DFT results

## SiC in F-43m, Mg on Si's site at the Si core of the Lomer edge dislocation, Burgers vector 1/2⟨110⟩, line along ⟨110⟩, glide plane (001), core structure: 5/7 ring, one defect per 12.3 Å of line
HSE06 on r2SCAN geometries results
remark: the same calculation in r2SCAN missed its lab check in Si; the crystal between the cell's cores is strongly sheared
binding energy to the dislocation in charge state -1 (positive = attractive): 1.95 eV
binding energy to the dislocation in charge state 0 (positive = attractive): 2.06 eV
binding energy to the dislocation in charge state -2 (positive = attractive): 1.71 eV

## GaAs in F-43m, Bi on As's site at the Ga core of the Frank partial of vacancy type, Burgers vector 1/3⟨111⟩, line along ⟨110⟩, fault plane (111), lowest core structure found, one defect per 16.0 Å of line
HSE06 on r2SCAN geometries results
remark: the same calculation in r2SCAN missed its lab check in Si
binding energy to the dislocation in charge state 0 (positive = attractive): 0.73 eV

## hexagonal GaN in P6₃mc, no. 186, Be substituting for Ga at an a-type threading edge dislocation (TED), Burgers vector 1/3⟨11-20⟩, line along [0001], glide plane (1-100), core structure: 5/7 ring, one defect per 10.4 Å of line
DFT (r2SCAN) results
remark: this method missed its lab check in Si
binding energy to the dislocation (positive = attractive) at a Fermi level 1.14 eV above the VBM: 1.80 eV
binding energy to the dislocation (positive = attractive) at a Fermi level 1.99 eV above the VBM: 1.05 eV

## Si in Fd-3m, interstitial Be at the Lomer edge dislocation, Burgers vector 1/2⟨110⟩, line along ⟨110⟩, glide plane (001), core structure: 5/7 ring, one defect per 15.4 Å of line
dielectric-dependent r2SCAN hybrid on r2SCAN geometries results
remark: the same calculation in r2SCAN missed its lab check; may be much too strong, as the cell's other dislocations add to the shear; the clean core has a lower form, which was corrected for; the crystal between the cell's cores is strongly sheared
defect–dislocation binding energy at midgap E_F, q = 0 at the core and q = +1 in the bulk, positive for attraction: 0.97 eV